Computed values

Cr<sub>2</sub>ScAgO<sub>7</sub> (No. 5) by r²SCAN+U -> 2p-projected electron count per O site in the occupied bands 4.8, mean energy of the filled oxygen 2p states measured from the Fermi level -4.30 eV
MgCu<sub>2</sub>SbSe<sub>4</sub> (No. 121) by r²SCAN+rVV10 -> Cu 3d partial density of states at the Fermi level per eV per Cu atom 0.31, Sb 5s partial density of states at the Fermi level per eV per Sb atom 0.46, Sb 5p partial density of states at the Fermi level per eV per Sb atom 0.050, Se 4p partial density of states at the Fermi level per eV per Se atom 0.57